Computed values

Cl4Ga2I4Pt in #12 was studied in r2SCAN+rVV10, where its I 5p-band center vs. VBM (occupied states) equals -2.42 eV, its Cl 3p electron count per atom (filled states) equals 5.4 and its Cl 3p-band center vs. VBM (occupied states) equals -2.58 eV.
Within r2SCAN+rVV10, CsGdTe4 in P4/nbm is found to have a Te 5s-band center vs. VBM (occupied states) of -11.36 eV, a Te 5p electron count per atom (filled states) of 4.4 and a Te 5p-band center vs. VBM (occupied states) of -2.85 eV.
Within r2SCAN+U+rVV10, Br8In2Mn3 in #12 is found to have a Br 4p-band center vs. VBM (occupied states) of -2.68 eV.
Within r2SCAN+rVV10, lead(II) telluride in #194 is found to have a Te 5p-band center vs. VBM (occupied states) of -2.56 eV.
CsK2MoS4 in #42 was studied in r2SCAN+rVV10, where its S 3p-band center vs. VBM (occupied states) equals -3.27 eV.
Ga2NiSe4 in #164 was studied in r2SCAN+rVV10, where its Se 4p-band center vs. VBM (occupied states) equals -3.43 eV.
Within r²SCAN, CsCoHfS3 in P21/m is found to have a S 3p-band center vs. VBM (occupied states) of -3.77 eV.
Within r2SCAN+rVV10, CuFrS4Sb2 in #15 is found to have a S 3p-band center vs. VBM (occupied states) of -3.02 eV.
Rb3SbSe4 in #62 was studied in r2SCAN+rVV10, where its Se 4p-band center vs. VBM (occupied states) equals -1.17 eV.
Within r2SCAN+rVV10, AmBr6Cs2 in #164 is found to have a Br 4p-band center vs. VBM (occupied states) of -1.62 eV.
Au2BaSiTe4 in #23 was studied in r2SCAN+rVV10, where its Te 5s-band center vs. VBM (occupied states) equals -11.60 eV, its Te 5p electron count per atom (filled states) equals 4.6 and its Te 5p-band center vs. VBM (occupied states) equals -3.10 eV.
CdCl6Pa in #148 was studied in r2SCAN+rVV10, where its Cl 3p-band center vs. VBM (occupied states) equals -3.99 eV.
Cs2PuI6 in Fm-3m was studied in r2SCAN+U, where its I 5p-band center vs. VBM (occupied states) equals -1.20 eV.
Within r2SCAN+rVV10, Bi4CdS7 in #8 is found to have a S 3p-band center vs. VBM (occupied states) of -2.34 eV.
Within r2SCAN+rVV10, Rb2Se3Th in #12 is found to have a Se 4p-band center vs. VBM (occupied states) of -0.95 eV.
KLiZrTe3 in P21/m was studied in r2SCAN+rVV10, where its Te 5p-band center vs. VBM (occupied states) equals -2.05 eV.
KSmTe2 in #166 was studied in r2SCAN+rVV10, where its Te 5p-band center vs. VBM (occupied states) equals -1.62 eV.
Within r2SCAN+rVV10, ClGdI2 in #12 is found to have a Cl 3p-band center vs. VBM (occupied states) of -2.87 eV.
Within r2SCAN+rVV10, ClI5Tl6 in #12 is found to have a Cl 3p-band center vs. VBM (occupied states) of -2.55 eV.
BaCl8Ga2 in #13 was studied in r2SCAN+rVV10, where its Cl 3p-band center vs. VBM (occupied states) equals -1.21 eV.
La4Se7S in P1 was studied in r2SCAN+rVV10, where its S 3p-band center vs. VBM (occupied states) equals -2.75 eV.
Within r²SCAN, AIS in #33 is found to have a S 3p-band center vs. VBM (occupied states) of -2.86 eV.
Br6RbTiTl2 in #2 was studied in r2SCAN+U+rVV10, where its Ti 3d-band center vs. VBM (occupied states) equals -2.22 eV, its Br 4p electron count per atom (filled states) equals 5.5 and its Br 4p-band center vs. VBM (occupied states) equals -2.41 eV.
Within r2SCAN+rVV10, C18H9Cl3FeI2 in #2 is found to have an I 5p-band center vs. VBM (occupied states) of -2.79 eV, a Cl 3p electron count per atom (filled states) of 5.0 and a Cl 3p-band center vs. VBM (occupied states) of -4.52 eV.
Tl2Te in C2/c was studied in r2SCAN+rVV10, where its Te 5p-band center vs. VBM (occupied states) equals -1.99 eV.
CaCe2Cs2S6 in #12 was studied in r2SCAN+rVV10, where its S 3p-band center vs. VBM (occupied states) equals -1.01 eV.
Within r2SCAN+rVV10, Rb2LiTlBr5 in Cmc21 is found to have a Br 4p-band center vs. VBM (occupied states) of -2.10 eV.
BaLaLiSe3 in #63 was studied in r2SCAN+rVV10, where its Se 4p-band center vs. VBM (occupied states) equals -1.28 eV.
BeCl5RbSn in #15 was studied in r2SCAN+rVV10, where its Cl 3p-band center vs. VBM (occupied states) equals -2.84 eV.
Within r2SCAN+rVV10, Cl3CuGaI in #1 is found to have an I 5p-band center vs. VBM (occupied states) of -2.58 eV, a Cl 3p electron count per atom (filled states) of 5.4 and a Cl 3p-band center vs. VBM (occupied states) of -3.92 eV.
Within r2SCAN+rVV10, CsMgPuSe3 in #63 is found to have a Se 4p-band center vs. VBM (occupied states) of -2.32 eV.
Within r2SCAN+rVV10, ZrGeTe3Se in Cmc21 is found to have a Te 5s-band center vs. VBM (occupied states) of -11.20 eV, a Te 5p electron count per atom (filled states) of 4.2, a Te 5p-band center vs. VBM (occupied states) of -2.82 eV, a Se 4p electron count per atom (filled states) of 4.4 and a Se 4p-band center vs. VBM (occupied states) of -2.94 eV.